DFT results

Task: estimate the DFT-LDA result for trigonal Hf₂VSnSe₈ (hafnium vanadium tin selenide) (space group P-3m1) (remark: doubtful: it includes the strain energy of another functional's geometry).
Answer: formation energy -0.87 eV per atom

Q: What does DFT-LDA give for orthorhombic Fe-Co-Pt-Ni compound FeCoPtNi (space group Pmmm) ((010) in-plane biaxial strain of +2.4%, no out-of-plane cell relaxation)?
A: The DOS within ~0.2 eV of EF is 0.811 states/eV per atom, the avg. Fermi velocity vF is 3.406 10⁵ m/s, the spin polarization around the Fermi energy is -45.08 % and the largest local magnetic moment (spin contribution) is 2.860 μB.